Compound; Symmetry; Theory; Calculated bandgap [eV]
Mo3Nb; Fm-3m, no. 225; DFT (r2SCAN); 0.0